Simulation summary

## Y2Ni4GeP3 in P4mm
r²SCAN results
avg. Bader vol. (Y): 14.1 Å^3
avg. Bader vol. (Ni): 12.0 Å^3
avg. Bader vol. (Ge): 17.1 Å^3
avg. Bader vol. (P): 16.8 Å^3

## Sc2IrZn16 in R3m
r²SCAN results
avg. Bader vol. (Sc): 12.7 Å^3
avg. Bader vol. (Ir): 21.1 Å^3
avg. Bader vol. (Zn): 14.8 Å^3

## CsTeF5 in Pnma
r²SCAN results
avg. Bader vol. (Cs): 36.2 Å^3
avg. Bader vol. (Te): 15.9 Å^3
avg. Bader vol. (F): 16.4 Å^3

## K4AmO4 in C2/m, no. 12
r²SCAN results
avg. Bader vol. (K): 20.9 Å^3
avg. Bader vol. (Am): 16.9 Å^3
avg. Bader vol. (O): 17.2 Å^3

## Na3MnBr6 in C2/c, no. 15
r²SCAN+U+rVV10 results
avg. Bader vol. (Na): 9.6 Å^3
avg. Bader vol. (Mn): 10.9 Å^3
avg. Bader vol. (Br): 40.0 Å^3

## CsCdScF6 in Imma, no. 74
r²SCAN results
avg. Bader vol. (Cs): 41.9 Å^3
avg. Bader vol. (Cd): 14.5 Å^3
avg. Bader vol. (Sc): 8.0 Å^3
avg. Bader vol. (F): 16.9 Å^3

## LaAg2In in P6_3/mmc, no. 194
r²SCAN results
avg. Bader vol. (La): 23.1 Å^3
avg. Bader vol. (Ag): 23.4 Å^3
avg. Bader vol. (In): 26.4 Å^3

## Cs5O2 in C2/c, no. 15
r²SCAN+rVV10 results
avg. Bader vol. (Cs): 56.5 Å^3
avg. Bader vol. (O): 20.5 Å^3